DFT results

crystal	space group	system	theory	remark	result
N2OSi2	-	O primary knock-on atom (PKA), sinoite lattice with c < b < a, 2-fold Si-coordinated site, cell size 200 atoms, temperature 0 K, [-0.39 1 -0.21] knock-on, 48° off the vector to a bonded neighbour, N atom 2.6 Å ahead with a lateral offset of 0.6 Å, one simulation with 22.6 eV transferred to the struck atom	PBEsol on r2SCAN geometries	not checked against measurements	energy stored in the relaxed damage 8.67 eV
HfO2	-	O primary knock-on atom (PKA), monoclinic (baddeleyite), β = 99° with a < b < c, 4-coordinated by Hf, N = 192, T = 0 K, recoil roughly 3° off a bond, away from that neighbour, 43° from the direction to a bonded neighbour, 129° from the c axis, 0.9 Å miss distance from the O atom 3.7 Å ahead	r2SCAN molecular dynamics	not checked against measurements	energy stored in the relaxed damage (after a recoil of 35.7 eV) 5.39 eV
GaN	#186	N primary knock-on atom (PKA), hexagonal wurtzite lattice, struck atom bound to 4 gallium atoms, cell of 192 atoms at 0 K, a single 29.7 eV recoil in the [-0.37 1 -0.63 0.32] direction, 20° from heading straight for a bonded atom, initial line of flight missing the gallium atom 1.8 Å ahead by 0.7 Å	PBEsol on r2SCAN geometries	not checked against measurements	energy stored in the relaxed damage 6.79 eV
N4Si3	-	Si primary knock-on atom (PKA), one simulation in a β-Si3N4-type supercell of 182 atoms at 0 K, 106 eV transferred to an atom bound to 4 nitrogen atoms, directed roughly 3° off [0001] and 31° off the direction of a bonded atom, along a line passing 0.1 Å from the silicon atom 2.9 Å further on	HSE06 on r2SCAN geometries	not checked against measurements	energy stored in the relaxed damage 18.74 eV